Simulation summary

We ran DFT-r2SCAN on Bi2O3 (No. 6) and found that its mean Bader basin volume (Bi) is 21.3 Å³ and its mean Bader basin volume (O) is 14.8 Å³.
When Au4SnSb (C2/m) is calculated with DFT-r2SCAN, the volume is 21.2 Å³ per atom.
When CsCl-type LaIn is calculated with DFT-r2SCAN, the electrons per atom (filled shells, La 5d) is 2.2, the band centre from the Fermi level (filled shells, La 5d) is -1.74 eV, the electrons per atom (filled shells, La 4f) is 0.1, the band centre from the Fermi level (filled shells, La 4f) is -0.99 eV, the electrons per atom (filled shells, In 5s) is 1.2 and the band centre from the Fermi level (filled shells, In 5s) is -5.35 eV.
We ran r2SCAN shifted to the HSE06 gap on CaSn(CO3)2 (R-3) and found that its refractive index at long wavelengths is 1.84, its electronic permittivity is 3.40, its refractive index at 589 nm is 1.89, its birefringence at long wavelengths is 0.201, its birefringence at 589 nm is 0.223 and its Abbe number is 25.
When Cs3NaPb2F9 (No. 164) is calculated with DFT-r2SCAN, the states at the Fermi level is 0.23 per eV per atom.
We ran DFT-r2SCAN on TmNiAl2 (Cmcm) and found that its resistivity times mean free path along worst axis is 25.5 ×10⁻¹⁶ Ω m².
When Tl2AgPaTe4 (No. 10) is calculated with DFT-r2SCAN, the r2SCAN gap without the coupling is 0.29 eV.
When Ni8Rh6Pt (No. 2) is calculated with DFT-r2SCAN, the magnetisation is 0.81 T and the spin polarisation at Fermi level is -51 %.
When Sr2MnAu3Sb4 (No. 115) is calculated with r2SCAN+rVV10, the density is 8.56 g/cm³.
When Hf2RuPd (No. 225) is calculated with DFT-r2SCAN, the plasma frequency is 5.60 eV, the rms Fermi velocity is 5.54 ×10⁵ m/s and the resistivity times mean free path is 8.99 ×10⁻¹⁶ Ω m².
When K4SrNp3O12 (No. 229) is calculated with DFT-r2SCAN, the energy of formation is -2.90 eV per atom.
When Rb3NbS4 (Pnma) is calculated with r2SCAN+rVV10 shifted to the HSE06 gap, the refractive index at long wavelengths is 2.05, the electronic permittivity is 4.18, the refractive index at 589 nm is 2.16, the birefringence at long wavelengths is 0.024, the birefringence at 589 nm is 0.029 and the Abbe number is 12.
We ran DFT-r2SCAN on Li2CuPtO4 (No. 10) and found that its cohesive energy with spin-orbit coupling is 4.23 eV/atom.
When CaLa4Y3Se8 (No. 166) is calculated with r2SCAN+rVV10, the colour CIELAB (L*) is 61, the colour CIELAB (a*) is 0.00, the colour CIELAB (b*) is 35 and the colour CIELAB (C*) is 35.
When BaSr2Cr2O8 (C2) is calculated with r2SCAN+U, the hole mass (at 5° from a) is 3.6 m_e, the hole mass (along b) is 6.9 m_e and the hole mass (at 5° from the normal to the ab plane) is 15 m_e.
We ran r2SCAN+U on BiPtCr2O8 (No. 65) and found that its states at Fermi level with spin-orbit coupling is 0.13 per eV per atom.
When CaNi3AlB (No. 191) is calculated with DFT-r2SCAN, the resistivity times mean free path along worst axis is 19.2 ×10⁻¹⁶ Ω m².
When Sr2YPd4Sb3 (No. 115) is calculated with DFT-r2SCAN, the interband ε2 (0.5 eV) is 34, the interband ε2 (0.75 eV) is 24, the interband ε2 (1 eV) is 18, the interband ε2 (1.25 eV) is 18, the interband ε2 (1.5 eV) is 13 and the interband ε2 (2 eV) is 12.
We ran DFT-r2SCAN on CaRu2GeN (No. 63) and found that its unscreened plasma energy of free electrons is 3.60 eV, its least unscreened plasma energy over polarisations is 3.28 eV, its lowest plasmon is 17.84 eV, its sunlight absorbed by an opaque piece is 45 %, its daylight through a 10 nm film is 21 % and its width of hyperbolic range is 0.00 eV.
When AgMn(PO4)2 (No. 2) is calculated with DFT-HSE06, the calculated least direct gap is 0.93 eV.
We ran DFT-r2SCAN on RuPtP (No. 62) and found that its elastic constant (C44) is 65.6 GPa, its elastic constant (C55) is 44.4 GPa and its elastic constant (C66) is 173 GPa.
When C10H7F2N3O (No. 2) is calculated with r2SCAN+rVV10, the mean Bader charge (C) is 0.46 e, the mean Bader charge (H) is 0.12 e, the mean Bader charge (O) is -1.19 e, the mean Bader charge (N) is -0.96 e and the mean Bader charge (F) is -0.69 e.
We ran r2SCAN+U on V(OH)3 (No. 2) and found that its mean Bader charge (V) is 2.01 e, its mean Bader charge (O) is -1.28 e and its mean Bader charge (H) is 0.61 e.
When NiCrSe4 (No. 12) is calculated with r2SCAN+rVV10, the shear modulus is 15.9 GPa, the Young's modulus is 43.0 GPa, the Poisson ratio is 0.35, the density is 6.04 g/cm³, the hydrostatic bulk modulus is 41.1 GPa and the universal anisotropy index is 3.4.
When Na5Al(PO4)2F2 (No. 147) is calculated with DFT-r2SCAN, the bulk modulus is 75 GPa.
We ran DFT-r2SCAN on RbNiH3 (No. 194) and found that its quadrupole coupling size (Ni) is 10.3 MHz, its highest NQR line (Ni) is 5.16 MHz, its field gradient Vzz (H) is -0.49 ×10²¹ V/m², its field gradient's asymmetry (H) is 0.39, its quadrupole coupling size (H) is 0.034 MHz and its highest NQR line (H) is 0.029 MHz.
We ran r2SCAN + SOC on C4H11NO2S (Pmn21) and found that its valence spin splitting is 0.00 meV and its conduction spin splitting is 0.00 meV.
We ran DFT-r2SCAN on CaMg2Cu2Si2 (No. 166) and found that its elastic constant (C11) is 180 GPa, its elastic constant (C12) is 38.2 GPa, its elastic constant (C13) is 29.6 GPa, its elastic constant (C33) is 106 GPa, its elastic constant (C44) is 41.9 GPa and its elastic constant (C14) is 7.5 GPa.
When Bi4ZnO9 (No. 13) is calculated with DFT-r2SCAN, the electrons per atom (filled shells, O 2p) is 5.0 and the band centre from the valence band top (filled shells, O 2p) is -2.38 eV.
We ran DFT-r2SCAN on ZrTa14W (No. 65) and found that its states at the Fermi level is 1.26 per eV per atom.
We ran DFT-r2SCAN on LaNiRuP2 (No. 119) (remark: metallic, and in good metals electrons carry most of the heat) and found that its electronic thermal conductivity by Wiedemann Franz at 300 K is 5.2 W/(m K), its bulk over shear modulus is 2.78, its longitudinal sound speed is 5.00 km/s, its transverse sound speed is 2.47 km/s, its mean sound speed is 2.77 km/s, its Debye temperature is 320 K and its minimum lattice thermal conductivity is 0.83 W/(m K).
We ran DFT-r2SCAN on TiVC2 (P63/mmc) and found that its plasma frequency is 3.56 eV, its rms Fermi velocity is 3.01 ×10⁵ m/s, its resistivity times mean free path is 13.7 ×10⁻¹⁶ Ω m², its lowest plasma frequency is 3.36 eV, its highest plasma frequency is 3.94 eV and its resistivity times mean free path along best axis is 13.6 ×10⁻¹⁶ Ω m².